Simulation summary

Calculations on an O atom (bonded to 1 In, 1 Ga and 1 Zn; 3.71 Å from the defect) at interstitial H (charge -1; as H on metal; nearest metals Zn at 1.6 Å, In at 2.1 Å, Ga at 2.7 Å, In at 2.8 Å and In at 3.3 Å) in amorphous 2:2:1 indium-gallium-zinc oxide with DFT (r2SCAN) (remark: not checked against measurements; a learned potential made the glass; usually not the lowest form at this charge; includes a lasting rearrangement of the glass; without the cell's charged background, about 0.2 eV higher per unit of positive charge; with the core hole its sign may differ) yield an initial-state ΔBE(O 1s) vs. the O mean in the defect-free film of -0.25 eV and an O 1s binding energy shift without final-state effects, relative to the same atom in the absence of the defect of 0.10 eV.
Calculations on the gas-phase dissociation RuMe⁺ → Ru + CH3⁺ with ωB97M-V//ωB97X-D3(BJ) (remark: not checked against measurements; a ground state's spin is unsure; an atom's spin-orbit lowering may be too small) yield a dissociation energy at 0 K of 4.58 eV.
With HSE06 on r²SCAN geometries, we obtain for an O atom (bonded to 3 In and 1 Zn at 1.87 to 2.60 Å) in am-InGaZnO4 (no defects, quench #2) (remark: such values missed their lab check; a learned potential made the glass; the sign means little, as η is near 1) an electric quadrupole coupling constant C_Q of the O-17 nucleus of 1.38 MHz.
Calculations on 1,3-dimethylimidazol-2-ylidene adsorbed on 4H-SiC(0001), with one OH on each top Si atom (coverage 1.02 per nm², reacted: C5H9N2 (with H from the surface, unbound)) with HSE06-D3//r²SCAN+rVV10 (remark: not checked against measurements; an idealized termination; other products may be lower) yield a reactive chemisorption energy, gas-phase reference (negative = exothermic) of -0.93 eV.
With DFT (r2SCAN), we obtain for NiSi (Pnma) (MnP-type structure, axes b < a < c, in tension along [101], other stresses relaxed) a relative change in volume ΔV/V0 under 1% tensile strain of 0.4 %, a relative change in volume ΔV/V0 under 2.5% tensile strain of 1.0 %, a relative change in volume ΔV/V0 under 3.1% tensile strain of 1.2 % and a relative change in volume ΔV/V0 under 3.8% tensile strain of 1.3 %.
With DFT-LDA, we obtain for Al–Ce co-doped polar o-phase HfO2 (Pca2_1) with Al on 6.25% and Ce on 3.12% of cation sites, compensated by vacancies on 1.56% of O sites (zero external stress, one Hf29Al2CeO63 SQS supercell, one domain, index 1 for the long axis and 3 for the polar axis, pointing along P relative to fluorite) (remark: not checked against measurements) an elastic modulus C11 of 377 GPa, an elastic modulus C22 of 397 GPa, an elastic modulus C33 of 383 GPa, an elastic modulus C23 of 136 GPa, an elastic modulus C13 of 127 GPa and an elastic modulus C12 of 157 GPa.
With r²SCAN with spin–orbit coupling + Boltzmann transport with a constant relaxation time, we obtain for Cs2AgAuCl6 (Fm-3m) (relaxed using the r2SCAN functional) (remark: the same calculation in r2SCAN missed its lab check on Hall coefficients for a constant mean free path; without dispersion, so weakly bound layers or chains may lie too far apart; the mean Hall coefficient's sign depends on the scattering that is assumed) a low-field Hall coefficient R0 at T = 295 K of 5.51 ×10⁻¹⁰ m³/C.
With rev-vdW-DF2, we obtain for the splitting of surface-bound SiH2Cl2 into adsorbed SiH2Cl and one chlorine adatom on the silicon-terminated (10-12) face of NbSi2 precovered with 5.2 iodine atoms per square nanometer (supercell area of 1.53 nm²) (remark: the surface itself rearranges) a dTS(Cl-Si), breaking bond of 2.53 angstrom, an imaginary frequency of the transition state (magnitude, rigid slab) of 97 cm⁻¹, a q_Bader(ads) at the TS of -0.47 e and a ΔZPE‡ (forward) of -0.03 eV.
Calculations on the hcp Ru(0001) / 7.3 O atoms per nm² / CsCl-type NiAl(110) junction (listed from the bottom up, matched at 13:7 surface cells, strained by up to 1.1%, close-packed rows parallel) with r²SCAN + Landauer transport (remark: this method missed its lab check on sharp joins of pure metals; an idealized interface; a lower structure may exist) yield an AR of 1.86 fΩ m², an average electron reflection coefficient, incident from the bottom Ru of 77.6 %, a mean R for electrons entering the interface from the upper NiAl of 63.2 % and a Landauer conductance divided by cross-sectional area of 0.3785 ×10¹⁵ S/m².
Calculations on I on As's site in zinc-blende GaAs (F-43m) (charge +2, no free-carrier scattering, 1e20 defects/cm³, 300 K, relaxation-time approximation) with HSE06 (partly with r²SCAN force constants) + T-matrix and Boltzmann transport (remark: the same calculation in r2SCAN missed its lab check on dopants that give free carriers; the defect's scattering is probably a little low) yield a phonon frequency at 50% thermal conductivity accumulation of 1.3 THz and a phonon MFP at 50% thermal conductivity accumulation of 270 nm.
With HSE06 on r²SCAN geometries, we obtain for an Cu atom dissolved interstitially in amorphous TiO2 (q = +1, cell-to-cell mean) (remark: not checked against measurements; a learned potential made the glass) a diffusion barrier for 10 Å of travel starting at the global-minimum site of 1.21 eV.
With r²SCAN+rVV10, we obtain for NH3 adsorbed on α-cristobalite SiO2(101) with 2.4 OSiMe3 and 2.4 OH per nm² (coverage 0.61 per nm², intact) (remark: one of several forms of this termination) a length of the shortest O-H···N H-bond, measured from the surface H atom to the acceptor of 1.63 angstrom and a largest change in N–H bond distance upon adsorption of 0.004 angstrom.